DFT results

[HSE06] tetragonal CuTaGe2 (space group P4/nmm, No. 129): calculated band gap Eg = 0.0 eV
[r²SCAN] BeHF (space group I212121), -3% biaxial strain in the (100) plane, other dimensions held: strain energy = 4.241 meV per atom, average in-plane stress (σxx + σyy)/2 (tensile > 0) = -2.283 GPa
[PBEsol] tetragonal In5P4Sb (space group I-4, No. 82): calculated band gap Eg = 0.3 eV
[PBEsol] half-Heusler BiRhTi: heat of formation = -0.5 eV per atom
[r²SCAN] rhombohedral WBi6O12 (space group R-3, No. 148): lattice parameter along the a axis = 10.45 Å, c lattice constant = 9.353 Å, ρ_calc = 9.185 g/cm³, mean nearest-neighbour (NN) spacing = 2.074 Å, d_min(Bi–first shell) = 2.159 Å, longest Bi–X distance (X = first-shell neighbor) = 2.935 Å
[AM05] trigonal Ag2MgTe2 (space group P-3m1, No. 164): mean atomic volume = 25 Å3/atom
[r²SCAN] Cd2HgZnSe3S (space group Pmm2), +1.2% biaxial strain in the (001) plane: calculated band gap Eg = 0.7 eV
[PBEsol] TaMo2Si2C5 (space group P3m1): C33 = 435.1 GPa, C44 = 41.77 GPa, VRH Poisson's ratio = 0.352, speed of sound (longitudinal, polycrystalline) = 6.867 km s⁻¹, transverse acoustic velocity vT in polycrystalline form = 3.284 km s⁻¹, Debye temperature (elastic) = 481.5 K
[PET-OMat-S (machine-learned potential)] GaAlB2As2P2 (space group Pm): mean atomic volume = 17 Å3/atom
[PBEsol] monoclinic Al3Ta5ZrC3 (space group Cm, No. 8): D(E) averaged from about 0.4 eV below to about 0.4 eV above EF = 0.295 states/eV per atom, G_VRH = 118.7 GPa, E_VRH = 295.4 GPa, maximum zone-centre vibrational frequency of the computational cell = 703.1 cm-1, excess enthalpy over a mechanical mixture of R3m Zr2AlC and R3m Ta2AlC = -13.17 meV per atom, VRH Poisson's ratio = 0.244
[r²SCAN] monoclinic Al2RbKS4 (space group Pm, No. 6) (remark: without LO-TO splitting): maximum zone-center phonon frequency (no LO-TO splitting) = 539 cm-1
[LDA] SnO (space group Pmn21), -1% biaxial strain in the (001) plane (remark: doubtful: it relaxed to a cell whose proportions differ from the given one's by over 8%; without LO-TO splitting): maximum zone-center phonon frequency (no LO-TO splitting) = 488 cm-1